Formula	Symmetry	Theory	Remark	Mixing energy relative to Sc3InN and Y3InN in the Pm-3m structure [meV atom⁻¹]
In2ScY5N2	I4/mmm, No. 139	DFT (LDA)	doubtful: it includes the strain energy of another functional's geometry	12.88